r2SCAN+rVV10 predicts that thallium oxychloride (TlOCl) (Pmmn, no. 59) has an electron effective mass m_e* along the a direction of 0.24 m_e, a m_e*[010] of 0.28 m_e and a m_e*[001] of 0.35 m_e.

r2SCAN+rVV10 predicts that BaGeSe3 (C2/m) has a band gap pressure coefficient of -150 meV/GPa, a theoretical volume deformation potential of the band gap a_V of 4.30 eV, a theoretical V(∂E_g^dir/∂V) of 4.30 eV and an inverse volume compressibility of 28.7 GPa.

r2SCAN+rVV10 gives C10H8I2N2O2Pb (C2/c, no. 15) an electric field gradient (EFG) V_zz at nitrogen nuclei of 4.38 ×10²¹ V/m², a N quadrupolar asymmetry parameter η_Q of 0.38, a N quadrupolar coupling constant C_Q (absolute value) of 2.16 MHz, a highest-frequency N NQR line of 1.83 MHz, an electric field gradient (EFG) V_zz at lead nuclei of 13.8 ×10²¹ V/m² and a Pb quadrupolar asymmetry parameter η_Q of 0.15.

r2SCAN+rVV10 gives RbPuCl5 (C2/c) an energy above the convex hull of 56 meV/atom, a cohesive energy of the solid of 3.77 eV per atom, a D_calc of 3.97 g/cm3 and an E_form (SOC) of -2.204 eV per atom.

r2SCAN+rVV10 gives C8H11NO2S (P-1) a formation energy from the elements of -0.2 eV per atom.

r²SCAN predicts that KLi6PtO6 (R-3m, no. 166) has a formation energy from the elements of -1.7 eV per atom.

r²SCAN gives Mg5PdIn2Ga2 (P4/mbm, no. 127) a lightness in the CIE L*a*b* color space of 92, a CIELAB a* of -2, a CIELAB b* of 6 and a colour coordinate C* (CIELAB) of 6.

r2SCAN+rVV10 gives Rb2NpI4Cl2 (C2/m) an absolute local spin moment on Np including SOC of 2.77 Bohr magnetons.